DFT results

We ran r2SCAN+rVV10 on triclinic Cr3CoTe4Br4 (P1) and found that its largest local magnetic moment (spin contribution) is 3.334 Bohr magnetons.
When a two-dimensional structure of monoclinic Sb2SeTe2 (C2/m) (1 layer) is calculated with r2SCAN+D3(BJ), the hole effective mass m_h* harmonically averaged over directions is 0.222 m₀.
When tetragonal MgY3Ir2 (101) (P4/mmm) (9.9 Å film) is calculated with DFT (PBEsol), the workfunction is 3.6 eV.
We ran DFT (PBEsol) on hexagonal Hf2AlB6 (P6/mmm) and found that its lowest ω_opt(Γ) (< 0 if imaginary) is 186.2 1/cm.
When orthorhombic ordered PbSe0.8Te0.2 (Immm) is calculated with PET-OMat-S (machine-learned potential), the formation enthalpy is -0.5 eV atom⁻¹.
When MgCd7Ga (Fmm2) is calculated with WC (remark: doubtful: it includes the strain energy of another functional's geometry), the formation enthalpy is 0.0 eV atom⁻¹.
When a (11-20) thin film of KNaGe2As2 (about 8 Å thick, with In for the outermost Na) is calculated with r2SCAN meta-GGA, the ionization energy is 3.4 eV.
When monoclinic Sr2GeO4 (010) (P21/m) (14.6 Å film) is calculated with AM05, the ionization energy is 5.4 eV.
When rhombohedral PtFeO2 (11-20) (R-3m) (6.9 Å film) is calculated with HSE06 hybrid DFT, the average DOS within approximately ±0.2 eV of the Fermi level is 0.131 states/eV per atom, the spin polarization around the Fermi energy is -55.80 % and the largest local magnetic moment (spin contribution) is 4.112 Bohr magnetons.
When an iron-for-nickel substitution in orthorhombic Ti3Ni (Imm2) (1 in 9) is calculated with r2SCAN meta-GGA, the average DOS within approximately ±0.4 eV of the Fermi level is 1.081 states/eV per atom.
When a neutral germanium-site vacancy (site 3 of 6) in orthorhombic ordered Sn0.25Si0.25Ge0.5 (Pmm2) (32-atom cell) is calculated with HSE06 hybrid DFT (remark: doubtful), the total magnetization of the cell is 0.000 Bohr magnetons.
We ran DFT (PBEsol) on Ag substituting for Pd in La2CoPdC (P4/mmm) (1 in 6) and found that its ΔE_sub is 0.7 eV.
When a neutral tin-site vacancy (site 3 of 3) in monoclinic ordered Sn0.5Ge0.5 (P21) (24-atom cell, Sn-rich) is calculated with MS-B86bl (remark: doubtful: it includes the strain energy of another functional's geometry), the E_form is 1.5 eV.
When tetragonal Rb2NiH4 (I4/mmm) is calculated with PET-OMat-S (machine-learned potential), the C44 is 5.17 GPa, the Poisson's ratio ν_H in the Hill approximation is 0.292, the isotropic aggregate V_P is 2.864 km/s, the S-wave velocity of the polycrystalline material is 1.552 km/s and the elastic Debye temperature θ_D is 189.6 K.
When a gallium-for-cadmium substitution (site 2 of 2) in monoclinic Mg3Cd2HgS6 (Cm) (1 in 6) is calculated with r2SCAN+D4 (remark: doubtful: it includes the strain energy of another functional's geometry), the ΔE_sub is 1.1 eV.
When orthorhombic Mg5In6Ga (001) (Immm) (6.7 Å film) is calculated with r2SCAN meta-GGA, the calculated band gap E_g is 0.0 eV.